Q: What does r²SCAN give for hexagonal CaPt2Si (space group P6222)?
A: The imaginary part of the interband dielectric function at 0.5 eV is 36, the imaginary part of the interband dielectric function at 0.75 eV is 31, the imaginary part of the interband dielectric function at 1 eV is 28, the imaginary part of the interband dielectric function at 1.25 eV is 26, the imaginary part of the interband dielectric function at 1.5 eV is 19 and the imaginary part of the interband dielectric function at 2 eV is 11.

Task: estimate the r²SCAN result for Mg2IrZn6 (space group P42/mnm).
Answer: imaginary part of the interband dielectric function at 0.5 eV 103, imaginary part of the interband dielectric function at 0.75 eV 59, imaginary part of the interband dielectric function at 1 eV 39, imaginary part of the interband dielectric function at 1.25 eV 38, imaginary part of the interband dielectric function at 1.5 eV 34 and imaginary part of the interband dielectric function at 2 eV 21

Q: What does r²SCAN give for orthorhombic Au3In2Sn (space group Immm)?
A: The imaginary part of the interband dielectric function at 3 eV is 4.7 and the imaginary part of the interband dielectric function at 5 eV is 3.4.

Task: estimate the r²SCAN result for monoclinic Sr2Au2Sn (space group C2/c).
Answer: imaginary part of the interband dielectric function at 0.5 eV 60, imaginary part of the interband dielectric function at 0.75 eV 56, imaginary part of the interband dielectric function at 1 eV 48, imaginary part of the interband dielectric function at 1.25 eV 29, imaginary part of the interband dielectric function at 1.5 eV 21 and imaginary part of the interband dielectric function at 2 eV 13